Crystal & Symmetry & Theory & Remark & Result \\
\hline
Al1 As2 Ga4 P3 & Imm2, No. 44 & PBE0 & - & calculated minimum direct band gap 2.679 eV \\
Ga3 Ti1 Zr2 & P4/mmm, No. 123 & r2SCAN & - & electronic density of states near the Fermi level (within about 0.2 eV) 0.801 states/eV per atom \\
Ca3LaSe4 & Cmmm & MACE-MPA-0 (machine-learned potential) & without LO-TO splitting & ω$_{max}$(Γ) 184 cm^-1 \\
Co1 Si2 Sn2 & C2/m, No. 12 & MACE-MPA-0 (machine-learned potential) & - & formation energy 0.0 eV/atom \\